Calculated properties

With ωB97X-D3(BJ), we obtain for gaseous H2SO4 (name: sulfuric acid) a charge on each OH unit by Hirshfeld partitioning of 0.02 e, a net atomic charge of sulfur in the Hirshfeld scheme of 0.57 e and a Hirshfeld charge on each O atom that bears no H of -0.30 e. With ωB97X-D3(BJ), we obtain for gaseous SO(OH)2⁺ (doublet, cation of: sulfurous acid) a charge on each OH unit by Hirshfeld partitioning of 0.21 e, a net atomic charge of sulfur in the Hirshfeld scheme of 0.69 e, a Hirshfeld atomic charge of the O with no bonds to H of -0.11 e, a Hirshfeld N_α − N_β for each OH group of 0.14, a Hirshfeld spin on S of 0.42 and a Hirshfeld spin population ρ_s of the O center without bonds to H of 0.30.